## ordered In0.5Sc0.5N (space group P-6m2)
LDA results
remark: doubtful: it includes the strain energy of another functional's geometry
energy relative to the P-3m1 order with 50% unlike pairs: 35.38 meV/atom